Sn₃Se₂S₂ (C2/m) | HSE06+SOC | intrinsic carrier concentration at 600 K 7.2e+15 cm⁻³ | intrinsic carrier concentration at 900 K 2.7e+17 cm⁻³
Ir₃Ge₇ (Im3̄m), evaluated at temperature T = 300 K | r²SCAN (remark: metallic, and in good metals electrons carry most of the heat; the lattice part leaves out scattering by electrons, so may be too high) | lattice contribution to the thermal conductivity 7.1 W/(m·K) | lattice thermal conductivity without isotope scattering 7.3 W/(m·K) | κL at 100 nm grain size 4.2 W/(m·K) | phonon thermal diffusivity Dph 3.0 mm²/s | heat capacity at constant volume (Cv) 2.37 MJ/(m³ K) | Cv-weighted anharmonic phonon linewidth as % of frequency 0.99
Ba₂Sc₂O₅ (Pnma), evaluated at temperature T = 300 K | r²SCAN | median free path of the heat carriers 44 nm | median speed of heat-carrying phonons 2.8 km/s | τ_median of heat-conducting phonons 12 ps
RaPbSi2O6 (Cmcm) | r²SCAN | Ra root mean square displacement (1D RMSD) at 0 K 0.033 Å | Pb root mean square displacement (1D RMSD) at 0 K 0.034 Å | Si root mean square displacement (1D RMSD) at 0 K 0.042 Å | O root mean square displacement (1D RMSD) at 0 K 0.064 Å
YRh₂Si₂ (I4/mmm) | r²SCAN | Tc using a Morel–Anderson pseudopotential μ* of 0.10 0.35 K | Tc using a Morel–Anderson pseudopotential μ* of 0.16 0.00 K
MgGeF₆ (R3̄), p-type carriers | r²SCAN+SOC (remark: The holes are so heavy that they may hop rather than move in bands, which the calculation assumes) | S at carrier concentration 1e+18 cm⁻³ and T = 600 K 919 uV/K | S at carrier concentration 1e+19 cm⁻³ and T = 600 K 721 uV/K | S at carrier concentration 1e+20 cm⁻³ and T = 600 K 522 uV/K | S at carrier concentration 1e+21 cm⁻³ and T = 600 K 324 uV/K
La₃BeVS₇ (P6₃), evaluated at temperature T = 300 K | r²SCAN | intragrain lattice thermal conductivity along a for a grain size of 100 nm 0.96 W/(m·K) | κL along b in a single 100 nm grain 0.96 W/(m·K) | phonon thermal conductivity in the c direction inside one 100 nm grain 1.9 W/(m·K)
Ca2Sb2O7 (Fd-3m), holes | HSE06+SOC | S at carrier concentration 1e+18 cm⁻³ and T = 600 K 812 uV/K | S at carrier concentration 1e+19 cm⁻³ and T = 600 K 614 uV/K | S at carrier concentration 1e+20 cm⁻³ and T = 600 K 416 uV/K | S at carrier concentration 1e+21 cm⁻³ and T = 600 K 219 uV/K
Na4PbO4 (P-1), at 300 K | r²SCAN | intragrain lattice thermal conductivity along a for a grain size of 100 nm 1.8 W/(m·K) | κL along b in a single 100 nm grain 1.9 W/(m·K) | phonon thermal conductivity in the c direction inside one 100 nm grain 1.6 W/(m·K)
Hg₂CdTe₂S (Cmc2₁) | r²SCAN+rVV10 | phonon contribution to the Helmholtz free energy (T = 50 K) 18 meV per atom | phonon contribution to the Helmholtz free energy (T = 100 K) 8 meV per atom | phonon contribution to the Helmholtz free energy (T = 200 K) -26 meV per atom | phonon contribution to the Helmholtz free energy (T = 298 K) -71 meV per atom | phonon contribution to the Helmholtz free energy (T = 600 K) -254 meV per atom | phonon contribution to the Helmholtz free energy (T = 1000 K) -556 meV per atom
RbEu(SO₄)₂ (C2/c) | r²SCAN and HSE06 | frequency of the strongest IR mode 1091 cm^-1 | intensity of the strongest infrared line 2034 km/mol | total infrared absorption intensity 7980 km/mol | ωLO,max 1230 cm^-1
Ba₂AlNbO₆ (Fm3̄m) | r²SCAN (remark: without LO-TO splitting) | top zone-centre optical mode 761 cm^-1
BaSrMgSb₂ (Cmc2₁) | r²SCAN+SOC (remark: The undoped crystal's own electrons and holes change the coefficient by 10 μV/K or more up to 10¹⁸ per cm³ at 900 K, and the second set's often at heavier doping and lower temperature too. Those values hang on the gap, and on giving electrons and holes the same relaxation time. r2SCAN usually makes a gap too narrow. HSE06 gives these bands a gap of 0.87 eV) | intrinsic Seebeck coefficient at 600 K with DOS scattering -275 uV/K | intrinsic Seebeck coefficient at 900 K with DOS scattering -254 uV/K
Sr2ScO3F (P4/nmm), holes | r²SCAN+SOC | S at carrier concentration 1e+18 cm⁻³ and T = 300 K 625 uV/K | S at carrier concentration 1e+19 cm⁻³ and T = 300 K 426 uV/K | S at carrier concentration 1e+20 cm⁻³ and T = 300 K 228 uV/K | S at carrier concentration 1e+21 cm⁻³ and T = 300 K 57 uV/K
CrVS3 (P21/m) | r²SCAN | E_f -1.13 eV atom⁻¹
YRhZn (Pnma) | r²SCAN | phonon energy ħω below which 50% of the resistivity ρ(77 K) arises 11 meV